LAK run on wolframite InO4Ta, uniaxial strain ∥ [100]: -3%, transverse dimensions constant finished: energy relative to the unstrained cell = 10.20 meV/atom, uniaxial stress, positive in tension = -8.216 GPa
PBEsol+DMFT run on BiFe2Pd9 (P4/mmm, tetragonal) finished: largest lasting moment of a d shell in the paramagnet = 3.055 μB, largest instantaneous moment of a d shell = 3.153 μB
WC run on Nb3P2 (P4/mbm), on the lattice of Nb3B2 finished: density of states within about 0.2 eV of the Fermi level = 0.541 states/eV per atom
PBEsol run on Ag2Bi4Mg2Sr3 (P-3m1, trigonal), +1.2% (0001) biaxial strain finished: energy relative to the unstrained cell = 2.712 meV/atom, mean in-plane stress, positive in tension = 1.198 GPa
SevenNet-0 (machine-learned potential) run on Ba9Ge4O (I4/m, tetragonal), +1.5% uniaxial deformation along [001] finished: volume = 37.1 Å³ per atom
PBEsol run on AlF6NiTl (P312, trigonal) (remark: without LO-TO splitting) finished: highest zone-center phonon = 564 cm⁻¹
HSE06+D3(BJ) run on O (P4_2/mnm, tetragonal), pressure: 4 GPa finished: largest spin moment on one atom = 0.833 μB
PBEsol run on Mg2MnSe3 (Imm2), spins parallel finished: lattice constant a = 4.180 Å, lattice constant b = 12.47 Å, lattice constant c = 5.871 Å, density = 3.694 g/cm³, mean distance to the nearest neighbour = 2.525 Å
PBEsol run on CdO2Pb4S12Sr4Zn (P-4, tetragonal) finished: bulk modulus = 40 GPa
PET-MAD-S 1.6 (machine-learned potential) run on WRu4Al3 (Cmmm) finished: shear modulus (Hill average) = 115.0 GPa, Young's modulus (Hill average) = 291.4 GPa, Poisson's ratio (Hill average) = 0.267, longitudinal speed of sound in a polycrystal = 5.975 km/s, transverse speed of sound in a polycrystal = 3.371 km/s, elastic Debye temperature = 466.4 K
r²SCAN run on MnRh5 (Cmmm, orthorhombic) finished: density = 11.42 g/cm³, mean distance to the nearest neighbour = 2.685 Å, lattice constant a = 3.801 Å, lattice constant b = 11.46 Å, lattice constant c = 3.800 Å, mean distance from the Mn site to its 12 nearest neighbours = 2.695 Å
r²SCAN run on Ba2IrC6 (Fm-3m) finished: formation energy = 1.47 eV per atom